Cu2ZnGa2Se2S3 in Cm was studied in r²SCAN, where its V/N equals 20 A^3/atom. Within r²SCAN, CdZn5Se4TeS in P3 is found to have a V/N of 24 A^3/atom. Within HSE06, Sr4Ir2CdIn3 in Cm is found to have a V/N of 29 A^3/atom. Cu2Ga2TeS3 in C2 was studied in r²SCAN, where its V/N equals 21 A^3/atom. Within r²SCAN, H2V2O5 in C2/m is found to have a V/N of 9 A^3/atom. Within PET-OMAD-S (machine-learned potential), CaNb2IrPt in Fmm2 is found to have a V/N of 21 A^3/atom. Within r²SCAN, MgB2S4 in I4/m is found to have a V/N of 17 A^3/atom. Within MACE-MPA-0 (machine-learned potential), SrPb2Te2Se in C2/m is found to have a V/N of 34 A^3/atom.